First-principles data

## first transition state for Zr-O bond cleavage by Cl⁻ in the ZrO2 cluster model Zr(OH)3-OZr(OH)3 in water, 3 further explicit waters, etchant at 1 mol/L, a path on which the metal first binds the new group; at this point: Zr-Cl forms
ωB97M-V/SMD//B3LYP-D4 results
WBI of the forming Zr–Cl bond: 0.19